Computed values

titanium niobium phosphate (space group R3c) | r2SCAN + spin-orbit coupling | valence-band spin splitting 0.00 meV | conduction-band spin splitting Δc 5 meV
HfBa2F8 (space group Cm) | r2SCAN + spin-orbit coupling | valence-band spin splitting 3 meV | conduction-band spin splitting Δc 3 meV
BiRb2Cs (space group Fm-3m) | r2SCAN + spin-orbit coupling | valence-band spin splitting 0.00 meV | valence-band spin-splitting constant 0.00 eV Å | conduction-band spin splitting Δc 0.00 meV | spin-splitting coefficient αCB 0.00 eV Å
TaCoSr4O8 (space group Cmmm) | r2SCAN + spin-orbit coupling | valence-band spin splitting 0.00 meV | valence-band spin-splitting constant 0.00 eV Å | conduction-band spin splitting Δc 0.00 meV | spin-splitting coefficient αCB 0.00 eV Å
Cs5IO6 (space group C2/m) | r2SCAN + spin-orbit coupling | valence-band spin splitting 0.00 meV | valence-band spin-splitting constant 0.00 eV Å | conduction-band spin splitting Δc 0.00 meV | spin-splitting coefficient αCB 0.00 eV Å
BaLiAs (space group P-6m2) | r2SCAN + spin-orbit coupling | valence-band spin splitting 0.00 meV | conduction-band spin splitting Δc 0.00 meV
AlS (space group P63/mmc) | r2SCAN + spin-orbit coupling | valence-band spin splitting 0.00 meV | valence-band spin-splitting constant 0.00 eV Å | conduction-band spin splitting Δc 0.00 meV | spin-splitting coefficient αCB 0.00 eV Å
MgAlO5P (space group P2_1/c) | r2SCAN + spin-orbit coupling | valence-band spin splitting 0.00 meV | valence-band spin-splitting constant 0.00 eV Å | conduction-band spin splitting Δc 0.00 meV | spin-splitting coefficient αCB 0.00 eV Å
OsFr3H7 (space group Fmm2) | r2SCAN + spin-orbit coupling | valence-band spin splitting 2 meV | conduction-band spin splitting Δc 0.00 meV
CsK2LiCl4 (space group Cmcm) | r2SCAN + spin-orbit coupling | valence-band spin splitting 0.00 meV | valence-band spin-splitting constant 0.00 eV Å | conduction-band spin splitting Δc 0.00 meV | spin-splitting coefficient αCB 0.00 eV Å
C5H6N3NaO7 (space group P2_1/m) | r2SCAN + spin-orbit coupling | valence-band spin splitting 0.00 meV | valence-band spin-splitting constant 0.00 eV Å | conduction-band spin splitting Δc 0.00 meV | spin-splitting coefficient αCB 0.00 eV Å
irarsite (IrAsS) (space group P2_13) | r2SCAN + spin-orbit coupling | valence-band spin splitting 130 meV | conduction-band spin splitting Δc 0.00 meV
Cs2CdO2 (space group C2/m) | r2SCAN + spin-orbit coupling | valence-band spin splitting 0.00 meV | valence-band spin-splitting constant 0.00 eV Å | conduction-band spin splitting Δc 0.00 meV | spin-splitting coefficient αCB 0.00 eV Å
C7H13IO5 (space group C2) | r2SCAN + spin-orbit coupling | valence-band spin splitting 39 meV | valence-band spin-splitting constant 0.19 eV Å | conduction-band spin splitting Δc 25 meV
AlTlCs2H6 (space group Fm-3m) | r2SCAN + spin-orbit coupling | valence-band spin splitting 0.00 meV | valence-band spin-splitting constant 0.00 eV Å | conduction-band spin splitting Δc 0.00 meV | spin-splitting coefficient αCB 0.00 eV Å
Sr8Sb4OF2 (space group I4/mmm) | r2SCAN + spin-orbit coupling | valence-band spin splitting 0.00 meV | valence-band spin-splitting constant 0.00 eV Å | conduction-band spin splitting Δc 0.00 meV | spin-splitting coefficient αCB 0.00 eV Å
C11H20N2O (space group P2_1) | r2SCAN + spin-orbit coupling | valence-band spin splitting 0.00 meV | conduction-band spin splitting Δc 0.00 meV
CuNa3O2 (space group Ibam) | r2SCAN + spin-orbit coupling | valence-band spin splitting 0.00 meV | valence-band spin-splitting constant 0.00 eV Å | conduction-band spin splitting Δc 0.00 meV | spin-splitting coefficient αCB 0.00 eV Å
K4TeO5 (space group I4) | r2SCAN + spin-orbit coupling | valence-band spin splitting 0.00 meV | conduction-band spin splitting Δc 0.00 meV
C9H10Br2O (space group P-1) | r2SCAN + spin-orbit coupling | valence-band spin splitting 0.00 meV | valence-band spin-splitting constant 0.00 eV Å | conduction-band spin splitting Δc 0.00 meV | spin-splitting coefficient αCB 0.00 eV Å
ThLi2Cl8 (space group C2/m) | r2SCAN + spin-orbit coupling | valence-band spin splitting 0.00 meV | valence-band spin-splitting constant 0.00 eV Å | conduction-band spin splitting Δc 0.00 meV | spin-splitting coefficient αCB 0.00 eV Å
Sr3PoSe2 (space group P-3m1) | r2SCAN + spin-orbit coupling | valence-band spin splitting 0.00 meV | valence-band spin-splitting constant 0.00 eV Å | conduction-band spin splitting Δc 0.00 meV | spin-splitting coefficient αCB 0.00 eV Å
Dion–Jacobson layered perovskite Nb2LaCsO7 | r2SCAN + spin-orbit coupling | valence-band spin splitting 0.00 meV | valence-band spin-splitting constant 0.00 eV Å | conduction-band spin splitting Δc 0.00 meV | spin-splitting coefficient αCB 0.00 eV Å
sulfur tetrabromide (space group Ama2) | r2SCAN + spin-orbit coupling | valence-band spin splitting 37 meV | valence-band spin-splitting constant 0.32 eV Å | conduction-band spin splitting Δc 7 meV | spin-splitting coefficient αCB 0.12 eV Å
SiSeS (space group C2/m) | r2SCAN + spin-orbit coupling | valence-band spin splitting 0.00 meV | valence-band spin-splitting constant 0.00 eV Å | conduction-band spin splitting Δc 0.00 meV | spin-splitting coefficient αCB 0.00 eV Å
C15H14N2OS (space group P-1) | r2SCAN + spin-orbit coupling | valence-band spin splitting 0.00 meV | valence-band spin-splitting constant 0.00 eV Å | conduction-band spin splitting Δc 0.00 meV | spin-splitting coefficient αCB 0.00 eV Å
Li2NaICl6 (space group P1) | r2SCAN + spin-orbit coupling | valence-band spin splitting 5 meV | valence-band spin-splitting constant 0.07 eV Å | conduction-band spin splitting Δc 28 meV
Rb4MgCdPb2 (space group C2/m) | r2SCAN + spin-orbit coupling | valence-band spin splitting 0.00 meV | valence-band spin-splitting constant 0.00 eV Å | conduction-band spin splitting Δc 0.00 meV | spin-splitting coefficient αCB 0.00 eV Å
VFrTeO6 (space group Imma) | r2SCAN + spin-orbit coupling | valence-band spin splitting 0.00 meV | valence-band spin-splitting constant 0.00 eV Å | conduction-band spin splitting Δc 0.00 meV | spin-splitting coefficient αCB 0.00 eV Å
C8H9NO9Zn (space group P-1) | r2SCAN + spin-orbit coupling | valence-band spin splitting 0.00 meV | valence-band spin-splitting constant 0.00 eV Å | conduction-band spin splitting Δc 0.00 meV | spin-splitting coefficient αCB 0.00 eV Å
TaMgCaN3 (space group P2_1/m) | r2SCAN + spin-orbit coupling | valence-band spin splitting 0.00 meV | valence-band spin-splitting constant 0.00 eV Å | conduction-band spin splitting Δc 0.00 meV | spin-splitting coefficient αCB 0.00 eV Å
silver orthovanadate (space group P-43n) | r2SCAN + spin-orbit coupling | valence-band spin splitting 0.00 meV | valence-band spin-splitting constant 0.08 eV Å | conduction-band spin splitting Δc 0.00 meV